At the PBEsol's bands and phonons, by Fröhlich's formula level, ZrK2S3 in No. 36 shows a dimensionless Fröhlich electron–phonon coupling for the carrier type with the stronger coupling of 3.6.
According to PBEsol's bands and phonons, by Fröhlich's formula, ThH2Br2 in No. 164 has a dimensionless Fröhlich electron–phonon coupling for the carrier type with the stronger coupling of 2.8.